amorphous 3:2:1 indium-gallium-zinc oxide, O atom (neighbours Ga at 1.85 Å (which has 3 O), Ga at 1.92 Å (4 O), Zn at 2.48 Å (5 O), In at 2.49 Å (6 O); 2.53 Å from the defect) at an O vacancy with one H 3.4 Å away (charge 0; as H on metal; the missing O was bonded to 2 In and 2 Ga; the metals nearest to the vacant site are Ga at 1.9 Å, In at 2.0 Å, Zn at 2.2 Å, Ga at 2.9 Å and Zn at 3.7 Å)
functional: LAK on r2SCAN geometries
remark: not checked against measurements; a learned potential made the glass; this form is never the stable one in HSE06
A_iso(¹⁷O): -51.6 MHz
¹⁷O hyperfine tensor eigenvalue closest to zero: -39.9 MHz
¹⁷O hyperfine tensor eigenvalue of second-largest magnitude: -40.0 MHz
principal value of A(¹⁷O) with the largest magnitude: -74.8 MHz

adsorbed In monomer on clean NiSi(010) (Miller indices referred to the Pnma cell with shortest edge b)
functional: transition-state theory on rev-vdW-DF2 with r2SCAN+rVV10's prefactor
remark: the same calculation in r2SCAN+rVV10 missed its lab check on barriers; probably depends on the cell's size; the thin slab distorts; the surface is metastable, as it has a lower form
hopping rate per path in the easiest direction at 25 °C: 120000 s⁻¹
hopping rate per path in the easiest direction at 100 °C: 3.5e+06 s⁻¹
hopping rate per path in the easiest direction at 250 °C: 1.6e+08 s⁻¹
hopping rate per path in the easiest direction at 400 °C: 1.3e+09 s⁻¹

CuAu-type InGaAs2, Fe-for-Ga substitution, an ordered alloy, in its lowest form at each charge
functional: DD-r2SCAN
remark: not checked against measurements
min eig(Pij), elastic dipole tensor, q = -1, EF − E_VBM = 0 (positive for expansion): -0.5 eV
P2 (principal elastic dipole components ordered P1 ≤ P2 ≤ P3, positive = expansive), q = -1, EF = E_VBM: -0.5 eV
P1 in the -1 charge state for EF = Ev (elastic dipole principal values ordered P1 ≥ P2 ≥ P3, positive for dilatation of the crystal): 0.3 eV

a-SiO_x with x = 1.75 (simulation cell: Si40O70), reaction Si-Si + HBr → Si-Br + H-Si of one molecule with one Si-Si bond, at one 2.37 Å bond picked for a low transition state, with the attacked Si bonded to 3 O and 1 Si, and the leaving Si to 3 O and 1 Si at angles of 107°, 110° and 112° to the bond
functional: PBE0-D3(BJ) on r2SCAN+rVV10 geometries
remark: barely checked against measurements; the glass is a bond-switching model; other bonds change too; probably about 0.2 eV too low, to judge by coupled cluster on molecules
saddle-point energy (isolated molecule + pristine glass taken as zero): 1.03 eV
E_act with respect to the molecule's most favorable state next to the bond: 1.22 eV

amorphous In-Ga-O with In:Ga = 1:1, Ga atom (bonded to 5 O; 3.69 Å from the defect) at an O vacancy holding one H (charge +1; as H on metal; the missing O was bonded to 3 Ga; nearest metals Ga at 1.7 Å, Ga at 2.0 Å, Ga at 2.3 Å, Ga at 3.3 Å and In at 3.5 Å)
functional: HSE06 on r2SCAN geometries
remark: such values missed their lab check; a learned potential made the glass
⁷¹Ga quadrupolar coupling constant C_Q: -25.2 MHz

amorphous 1:3:6 indium-gallium-zinc oxide, In atom (bonded to 6 O; 2.98 Å from the defect) at interstitial H (charge -1; as a hydroxyl; nearest metals Ga at 2.5 Å, Zn at 2.5 Å, In at 3.0 Å, In at 3.0 Å and Ga at 3.0 Å)
functional: LAK on r2SCAN geometries
remark: such values missed their lab check, which had only other elements; a learned potential made the glass; it may ionize in a larger cell; metals trap two of the electrons, and in HSE06 such forms are almost never as stable as charge +1
¹¹⁵In NQCC (C_Q): 153 MHz

(2×1) Si0.5Ge0.5(100) with one fluorine atom chemisorbed on each atom of the surface dimers, etch step (*Ge)(*Si)(*SiF)GeF + F2(g) → (*Ge)(*Si)GeF2 + *SiF2 (F2 breaking the Ge-Si dimer bond), at the Ge that starts bonded to F at 1.75, Si at 2.40, Si at 2.47 and Ge at 2.44 Å, whose 2.47 Å bond breaks, 1.22 nm² cell
functional: HSE06-D3(BJ)//r2SCAN+rVV10
remark: its k-points omit Γ, so the gap may be too wide; one random arrangement of the alloy
calculated thin-slab bandgap (before the etch step, surface states included): 1.82 eV
vacuum-aligned HOMO level of the starting slab: -7.38 eV
lowest unoccupied level of the slab relative to the vacuum level before reaction: -5.55 eV
calculated thin-slab band gap including surface states after the reaction step and removal of any gaseous product: 1.91 eV
vacuum-referenced energy of the slab's highest occupied state after reaction and desorption of any volatile product: -7.36 eV
lowest unoccupied energy level of the slab relative to vacuum after the reaction step and removal of any gaseous product: -5.45 eV

amorphous InGaZnO4 capped with amorphous SiO2, Si atom (bonded to 3 O at 1.56 to 1.59 Å; 4.1 Å from the defect's centre; 0.6 Å into the amorphous SiO2 from the interface) at an O vacancy with added S (charge +6; 2.8 Å into the amorphous InGaZnO4 from the interface) in a stack
functional: HSE06 ΔSCF
remark: atoms' shifts narrowly missed their lab check; one small model of the interface; includes a wider rearrangement of the stack; an unsure alignment; atoms move off their sites; the passivant doesn't stay bonded at the defect; the frozen core made Si's shifts 12% too large in test molecules
Si 2p BE shift vs. the same atom without the defect: 2.00 eV

SiO2(101) (α-cristobalite, 4.9 single silanols/nm²), band of the O-H stretch of weakly hydrogen-bonded OH bonded to Si (the higher in wavenumber of 2 such; 2 modes per cell) at the reacting site before the step O-SiMe3* + AlCl3 → O-AlCl2* + SiMe3Cl (earlier: SiMe3(NMe2) binds at O-H and loses NMe2 as HNMe2), 1.6 nm² cell
functional: DFT (PBEsol)
remark: such values missed their lab check in r2SCAN+rVV10
intensity-weighted average harmonic wavenumber: 3575 cm-1

B4 ZnO, N–Zn complex (N(O)–Zn(i)), charge +1, C1 symmetry, further mode above the host's phonon bands: the highest of 2, largest on an O with 4 Zn as neighbours
functional: r2SCAN meta-GGA
harmonic vibrational wavenumber: 629 cm-1

amorphous In-Zn-O with In:Zn = 1:2, O atom (bonded to 1 In and 3 Zn at 1.97 to 2.21 Å), defect-free, quenched sample 7
functional: r2SCAN with semicore states
remark: such values missed their lab check; a learned potential made the glass
¹⁷O quadrupolar coupling constant C_Q: 1.89 MHz

amorphous 2:1:2 indium-gallium-zinc oxide, O atom (bonded to 1 In, 1 Ga and 1 Zn; 3.96 Å from the defect) at interstitial H (charge +1; as a hydroxyl; nearest metals Zn at 2.4 Å, Zn at 2.5 Å, Zn at 2.5 Å, In at 2.6 Å and In at 3.0 Å)
functional: r2SCAN meta-GGA
remark: such values missed their lab check; a learned potential made the glass; includes a lasting rearrangement of the glass
¹⁷O quadrupolar coupling constant C_Q: 4.90 MHz
EFG asymmetry parameter η: 0.64

NO/hydroxylated bixbyite In2O3(111), bridging OH density 3.4 nm⁻², coverage 0.56 per nm², intact
functional: HSE06-D3//r2SCAN+rVV10
remark: not checked against measurements
E_ads (negative for stable adsorption): -0.27 eV

Ir in Fm-3m, cleavage on the (210) plane, with a stepped cut in a cell of 4.71 × 7.19 Å at 77°
functional: PBEsol on rescaled r2SCAN geometries
remark: not checked against measurements
relaxed cleavage energy (sum over both faces, most stable structure found in r2SCAN): 6.94 J m⁻²

Er-doped polar orthorhombic Hf0.5Zr0.5O2 (Pca2₁) with Er on 6.25% of cation sites and charge-compensating vacancies on 1.56% of O sites, (001) film at 0% biaxial strain, one quasi-random Hf15Zr15Er2O63 cell, uniform polarization reversal through the tetragonal structure
functional: r2SCAN meta-GGA
remark: not checked against measurements
ferroelectric switching barrier: 50.0 meV per formula unit
energy of the switched state relative to the initial state, with the dopant sites unchanged: 14.5 meV per formula unit
½ΔP on switching, c-axis component: 47.2 μC/cm²

amorphous InGaZnO4 slab, bare before 1.7 HBr per nm² were added, recoil ejection of Br from the surface, kick along the outward normal to the Br atom, which has 1 Br-Ga bond to the surface and lies 0.52 Å below the highest atom, 1.16 nm² cell at 0 K, one trajectory after a recoil of 4.917 eV
functional: r2SCAN molecular dynamics
remark: a learned potential made the glass
atomic-sphere-projected spin magnetic moment of the bromine at 176.8 fs into the trajectory: 0.39 Bohr magnetons

amorphous Ga2O3, O vacancy (charge +1; the missing O was bonded to 3 Ga; nearest metals Ga at 1.9 Å, Ga at 2.2 Å, Ga at 3.1 Å, Ga at 3.1 Å and Ga at 3.2 Å)
functional: HSE06 hybrid DFT
remark: not checked against measurements; a learned potential made the glass
energy relative to the average of the two neighboring charge states (positive if this form is never stable): 0.19 eV

3C-SiC in F-43m, no. 216, P in an interstitial position, charge +1
functional: DFT (PBEsol)
remark: from a small supercell, whose images affect the defect strongly
nearest-neighbor P–C distance: 1.82 Å
bond-stretching force constant k between P and its nearest C neighbor: 8.5 eV/Å²
shortest P–Si distance around P (×2): 2.14 Å
P–Si bond-stretching force constant (2 nearest Si neighbours): 14.8 eV/Å²
d(P–Si) for the 3rd nearest Si atom: 2.26 Å
P–Si stretching force constant for the 3rd nearest Si atom: 7.1 eV/Å²

sheet of NbOI2-type NbOClBr, Cl side up and Br side down, relaxed from a polar start
functional: DFT-LDA
remark: not checked against measurements
VBM relative to the vacuum level above: -6.207 eV
E_CBM − E_vac (top side): -5.537 eV

CHC(C)NH2(ads) → CHC(C)NH(ads) + H(ads) on CoSi2(110) with mixed Co/Si termination
functional: rev-vdW-DF2
N-H bond length in the transition state (breaking bond): 1.40 Å
imaginary frequency of the transition state (magnitude, rigid slab): 1111 cm-1
q_Bader(ads) at the TS: -2.62 e
ΔE_ZPE‡ for the forward reaction: -0.16 eV

gaseous Ti(tBu)Cl3, name: (tert-butyl)trichlorotitanium
functional: G0W0@ωB97X-D3(BJ)//ωB97X-D3(BJ)
remark: not checked against measurements
BE of occupied level 13 (levels counted from the highest, degeneracies grouped): 18.5 eV
BE of occupied level 14 (levels counted from the highest, degeneracies grouped): 22.9 eV
BE of occupied level 15 (levels counted from the highest, degeneracies grouped): 24.3 eV
BE of occupied level 16 (levels counted from the highest, degeneracies grouped): 24.7 eV
BE of occupied level 17 (levels counted from the highest, degeneracies grouped): 25.7 eV

a-MgAl2O4, one N2 molecule
functional: transition-state theory on r2SCAN on r2SCAN+rVV10 geometries
remark: not checked against measurements; a learned potential made the glass; uncertain by an order of magnitude or more; a real film may be far more permeable; in some cells a lower path may be missing, or what the saddle joins is unconfirmed, or the top is approximate, as no saddle converged, or the gas is partly an ion, which semilocal DFT favours
common logarithm of the infinite-dilution permeability in mol m⁻¹ s⁻¹ Pa⁻¹ at T = 25 °C (median of 5 supercells): -85.6
common logarithm of the infinite-dilution permeability in mol m⁻¹ s⁻¹ Pa⁻¹ at T = 200 °C (median of 5 supercells): -59.6
common logarithm of the infinite-dilution permeability in mol m⁻¹ s⁻¹ Pa⁻¹ at T = 400 °C (median of 5 supercells): -46.4

bare α-Al2O3 (0001) substrate, C atom (bonded to 2 H, N and C; 3.3 Å above the adsorbate-free surface's top heavy atom; one of 2 alike) of intact adsorbed Ta(NtBu)(NEt2)3, coverage 0.73 per nm²
functional: HSE06 ΔSCF on r2SCAN+rVV10 geometries
remark: not checked against measurements; partly dissociated, with a bond stretched by over 18%
core-level C 1s binding-energy shift (relative to C bonded to 2 H, N and C in gaseous Ta(NtBu)(NEt2)3, a mean over 6 such atoms): -0.08 eV

Ti in P63/mmc, no. 194, Ni(i) diffusion
functional: RPBE on r2SCAN geometries
remark: not checked against measurements; activation energies built on it missed their lab check
Em along [001]: 0.12 eV